Sc₂AsTe [P6₃/mmc, #194] was studied in PBEsol, where its electrical resistivity at 300 K equals 25 micro-ohm cm.
A15 Ta₃Sb was studied in r2SCAN, where its electrical resistivity at 300 K equals 64 micro-ohm cm.